Computed values

Q: What does r2SCAN and r2SCAN+rVV10 give for SnBr2 (tin bromide) (Pnma)?
A: The wavenumber of the highest-lying longitudinal polar phonon is 185 cm^-1.

Task: estimate the r2SCAN+rVV10 result for Ba2Ca2P2O (I4/mmm).
Answer: volume per atom 25 Å³/atom

Q: What does DFT (r2SCAN) give for intermetallic LuPtIn (P-62m)?
A: The electron-phonon interaction constant λ_el-ph is 0.51, the proportion of the total e-ph coupling strength λ carried by the three lowest-lying branches is 25 %, the superconducting transition temperature is 0.82 K, the anisotropic superconducting transition temperature is 0.90 K, the McMillan T_c is 0.94 K and the Allen–Dynes T_c is 0.96 K.

Task: estimate the DFT (r2SCAN) result for ilmenite-type LiAsO3 (R-3) (temperature: 600 K).
Answer: median group speed of heat-carrying modes in the direction of poorest heat conduction 2.9 km s⁻¹ and median phonon lifetime (heat-carrying modes, minimum-κ direction) 5.5 ps

Task: estimate the PBEsol on HSE06 bands + spin-orbit coupling result for electrons in Zn2TeSe (P-4m2).
Answer: a-axis drift mobility (300 K) 910 cm² V⁻¹ s⁻¹ and carrier drift mobility in the c direction at 300 K 960 cm² V⁻¹ s⁻¹

Q: What does r2SCAN + spin-orbit coupling give for n-type conduction in ZnBeS2 (zinc beryllium sulfide) (Pmc21)?
A: The peak relaxation-time-normalized power factor at 300 K is 13 ×10¹⁰ W/(m K² s), the peak relaxation-time-normalized power factor at 600 K is 44 ×10¹⁰ W/(m K² s) and the peak relaxation-time-normalized power factor at 900 K is 86 ×10¹⁰ W/(m K² s).

Q: What does DFT (r2SCAN) give for Mg2Sn3O8 (magnesium tin oxide) (C2/m) (temperature: 300 K)?
A: The a-axis κ_ph within one 100 nm crystallite is 3.6 W m-1 K-1, the lattice contribution to the thermal conductivity along b within one grain of size 100 nm is 7.5 W m-1 K-1 and the intragranular κ_lat along the c axis (grain size 100 nm) is 9.0 W m-1 K-1.

Task: estimate the r2SCAN+rVV10 result for intermetallic Ba3Bi2 (P-3m1) (temperature: 300 K).
Answer: frequency below which phonons contribute 50% of κ_L in 100 nm grains 32 cm^-1 and frequency below which phonons contribute 90% of κ_L in 100 nm grains 68 cm^-1